Relaxed structures from a DFT study of a free-standing 0.21 nm thick (110) film of OsSi (Pm-3m); 1 atomic layer

They can include metastable forms, forms that only their symmetry keeps from distorting, and reference structures, such as a clean host or a free molecule. Many lattices were held, and may come from another functional.

A film (1 Os and 1 Si atoms), relaxed in PBEsol:
2
Lattice="2.9396 0 0 0 4.1573 0 0 0 15" pbc="T T F"
Si 1.47 0 7.5
Os 0 2.079 7.5

A film (1 Os and 1 Si atoms), relaxed in r2SCAN:
2
Lattice="2.9396 0 0 0 4.1573 0 0 0 15" pbc="T T F"
Si 1.47 0 7.5
Os 0 2.079 7.5

A film (1 Os and 1 Si atoms, net moment 1.3 μB), relaxed in r2SCAN:
2
Lattice="2.9396 0 0 0 4.1573 0 0 0 15" pbc="T T F"
Si 1.47 0 7.5
Os 0 2.079 7.5
